Simulation summary

With rev-vdW-DF2, we obtain for a 6-atom Sb cluster on Si(111), with one CH3 on each top Si atom (unreacted with the surface) (remark: the same calculation in r2SCAN+rVV10 missed its lab check) an energy of the heaped or upright form less the flat-lying form of -1.94 eV.

With r2SCAN+rVV10, we obtain for the clean distorted cubic TaN(100) surface with an adsorbed Ta_4 cluster (unreacted adsorbed state) (remark: this method missed its lab check; rests on an intact structure that is metastable against reacting with the surface; the slab's magnetism may be an artefact; a soft, vacancy-free slab, unlike the real crystal) an energy of the heaped or upright form less the flat-lying form of 2.61 eV.

Calculations on a 5-atom Au cluster on bare wurtzite ZnO(10-10) (unreacted with the surface) with PBEsol (remark: the same calculation in r2SCAN+rVV10 missed its lab check; a larger cell may hold a lower, longer shape) yield an energy of the heaped or upright form less the flat-lying form of 0.09 eV.

Calculations on cluster of 4 Cu atoms on Cu(111) (unreacted adsorbed state) with r2SCAN+rVV10 (remark: this method missed its lab check) yield an energy of the heaped or upright form less the flat-lying form of 0.76 eV.

With r2SCAN+rVV10, we obtain for Sn 2-atom cluster supported on TiN(111) with a complete NH layer occupying the next layer of N sites (unreacted adsorbed state) (remark: this method missed its lab check; an idealized termination) an energy of the heaped or upright form less the flat-lying form of 0.58 eV.

Calculations on a 3-atom Ni cluster on bare α-Al2O3(0001) (unreacted with the surface) with PBEsol (remark: the same calculation in r2SCAN+rVV10 missed its lab check; the heaped form may be barely stable, or a saddle; the flat form isn't level) yield an energy of the heaped or upright form less the flat-lying form of 0.65 eV.

With PBEsol, we obtain for a 6-atom Ir cluster on Ag(111) (unreacted with the surface) (remark: the same calculation in r2SCAN+rVV10 missed its lab check) an energy of the heaped or upright form less the flat-lying form of 0.54 eV.

With PBEsol, we obtain for a 2-atom Ti cluster on monolayer MoS2 (unreacted with the surface) (remark: the same calculation in r2SCAN+rVV10 missed its lab check; rests on an intact structure that is metastable against reacting with the surface) an energy of the heaped or upright form less the flat-lying form of 2.39 eV.

Calculations on Rh_2/1T-PtSe2 (monolayer) (unreacted adsorbed state) with r2SCAN+rVV10 (remark: this method missed its lab check; rests on an intact structure that is metastable against reacting with the surface) yield an energy of the heaped or upright form less the flat-lying form of 1.39 eV.

With PBEsol, we obtain for a 2-atom Mo cluster on the bare RuO2(110) surface (unreacted adsorbed state) (remark: the same calculation in r2SCAN+rVV10 missed its lab check; a much lower form may have been missed; rests on an intact structure that is metastable against reacting with the surface; the slab's magnetism may be an artefact) an energy of the heaped or upright form less the flat-lying form of 3.26 eV.

With r2SCAN+rVV10, we obtain for Rh cluster with 2 atoms on Ru(0001) (unreacted adsorbed state) (remark: this method missed its lab check) an energy of the heaped or upright form less the flat-lying form of 3.05 eV.

Calculations on Cu_2 cluster on monolayer WS2 (unreacted adsorbed state) with PBEsol (remark: the same calculation in r2SCAN+rVV10 missed its lab check) yield an energy of the heaped or upright form less the flat-lying form of -0.08 eV.